Calculated properties

LDA gives LaAgAuSi2 [No. 22] (remark: doubtful: it includes the strain energy of another functional's geometry) an energy of mixing from LaAg2Si2 and LaAu2Si2 in the I4/mmm structure of -14.41 meV/atom.